{"formula": "S on N's site with added H near the interface of SiO2 on the polar faces of GaN", "case": "3.9 Å into the GaN from interface 1, the Ga face, (0001), of GaN against SiO2", "xc": "HSE06", "remark": "one site in one model; not checked against measurements", "H passivation (binding) energy vs. interstitial H at 4.8 Å depth in GaN, E_F − E_VBM = 0 in GaN, positive if bound [eV]": -0.06, "dissociation energy to interstitial H 4.8 Å inside the GaN, Fermi level at the middle of the GaN band gap [eV]": -0.06, "energy to release H into an interstitial site 4.8 Å into GaN, Fermi level at the GaN conduction-band minimum [eV]": 0.34}